Q: What does r²SCANh give for AgZn7Ta16O48 (Cm)?
A: The formation enthalpy is -2.74 eV atom⁻¹.

Q: What does r²SCAN+rVV10 give for Ca2MnIn2As2Te2 (P6_3/mmc)?
A: The magnetic moment is 0.00 μB per atom.

Q: What does the study of adsorption in HSE06+D4 (starting from r²SCAN's structures) give for the (101) surface of CuZn4AlS6 (copper zinc aluminum sulfide) (C222)?
A: The energy of adsorption of CO from the D4-corrected HSE06 hybrid functional is -0.73 eV.

Q: What does hybrid DFT (HSE06) give for CoAl3O6 (cobalt aluminum oxide) (P2)?
A: The theoretical minimum direct band gap is 4.45 eV.

Q: What does DFT (r2SCAN) give for Ag10Tc(PO4)4F (I-4)?
A: The formation enthalpy is -1.30 eV atom⁻¹.

Task: estimate the r²SCAN+rVV10 result for the (01-18) surface of boron monoselenide (BSe) (R3m) (remark: may be polar).
Answer: E_surf 0.82 J/m2

Experiment gives Cd (hexagonal close-packed, P63/mmc) a work function of 4.07 eV (photoelectric).
Task: estimate the r²SCAN+rVV10 result for the (0001) hcp cadmium metal surface.
Answer: vacuum work function 3.98 eV

Task: estimate the r²SCAN+rVV10 result for Zn5TeS6 (C2/c).
Answer: formation enthalpy -0.77 eV atom⁻¹

Q: What does r²SCAN+U+rVV10 give for Ni3(HNO3)2(NO3)6 (P2_1/c)?
A: The bulk elastic modulus is 30 GPa.

Q: What does r²SCAN+rVV10 give for the (210) surface of Zn4GeTe5 (I-4)?
A: The E_surf is 0.31 J/m2.

Q: What does DFT (r2SCAN) give for CsY2InSe4 (cesium yttrium indium selenide) (Pm)?
A: The bulk elastic modulus is 24 GPa.

Task: estimate the r²SCAN+rVV10 result for ordered Sn0.1Si0.9 (P2_1).
Answer: crystallographic density D_x 2.91 g/cc, energy relative to the most stable decomposition products 52 meV atom⁻¹ and E_coh 4.63 eV atom⁻¹

Task: estimate the r²SCAN+U result for the (01-2) surface of trivanadium pentoxide (V3O5) (P-1) (remark: with the H2O split).
Answer: E_ads(H2O) on a metal or metalloid ion -1.60 eV and E_ads(CO) − E_ads(H2O) on a metal or metalloid ion 0.86 eV

Task: estimate the DFT (r2SCAN) result for an oxygen interstitial in ordered HfSb0.5As0.5 (P-6m2).
Answer: binding energy of an extra oxygen atom to the host lattice 3.05 eV, partial atomic volume of a single added O atom 7.5 Å3 and change in total cell magnetisation on addition of one oxygen atom 0.00 μB

Q: What does r²SCAN+rVV10 give for RbInTe2 (rubidium indium telluride) (I4/mcm)?
A: The crystallographic density D_x is 5.27 g/cc, the energy relative to the most stable decomposition products is -83 meV atom⁻¹ and the E_coh is 3.02 eV atom⁻¹.

Q: What does DFT (r2SCAN) give for La15ReO16Se4S8 (Pmm2)?
A: The crystallographic density D_x is 5.72 g/cc, the energy relative to the most stable decomposition products is 91 meV atom⁻¹ and the E_coh is 6.27 eV atom⁻¹.